Ni1 Pt2 Zr3 (P2_1/m, No. 11) by r²SCAN => mean interatomic distance between zirconium and its 7 nearest neighbouring atoms 2.802 Å
Cr1 Mn1 Ti4 (Cmmm, No. 65), (1+1) SL by r²SCAN => formation energy per atom 0.1 eV/atom
Cd4 S2 Se1 Te1 (I-4, No. 82) by GGA-PBEsol => E_onset (α = 10 μm⁻¹) 2.334 eV, power reflection coefficient at 589 nm 25.10 %, n(589 nm) 2.952, extinction coefficient κ (λ = 589 nm) 0.382, n(193 nm) 2.045, extinction coefficient κ (λ = 193 nm) 1.822
Al1 K2 Rh1 S3 Se1 (Cm, No. 8), (1+1) SL by HSE06 => volume 21 Å3/atom
L11 PtAg by MS2 => DOS near E_F (about ±0.4 eV) 0.427 states/eV per atom
F2 La2 S1 Se1 (P4mm, No. 99), (1+1) SL by TPSSh => calculated electronic band gap 1.9 eV
C1 Pt3 Sr1 (P4mm, No. 99) by HSE06 => DOS near E_F (about ±0.4 eV) 0.124 states/eV per atom
Ca1 P1 Zn1 (C2/m, No. 12) by SCAN => volume 21 Å3/atom
Cu1 Li1 Ru2 Sc4 (P4/nmm, No. 129), (2+2) SL by r²SCAN => formation energy per atom -0.4 eV/atom
NiAs-type AlAs (P63/mmc) by LDA => DOS near E_F (about ±0.4 eV) 0.238 states/eV per atom
Cs1 Fr1 H2 Pt1 (P4/mmm, No. 123), (2+2) SL by GGA-PBEsol => CBM effective mass 0.44 m_0
rock-salt ZrC (Fm-3m) by LDA => DOS near E_F (about ±0.4 eV) 0.162 states/eV per atom
Pb2Si5Ge5 (P-1), 2 + 2 superlattice by r²SCAN => volume 24 Å3/atom
tetragonal CrB (I41/amd) by HSE12 (remark: doubtful: a missing or small moment may come from starting with too little spin, or none) => DOS near E_F (about ±0.4 eV) 0.352 states/eV per atom
Sr4BiSbBr2 (P2/m), 1 + 1 superlattice by mBEEF => directional harmonic mean hole mass ⟨1/m_h*⟩⁻¹ 0.561 m_0
SrCuGaN (P4/nmm) by HSE12s => DOS near E_F (about ±0.4 eV) 0.235 states/eV per atom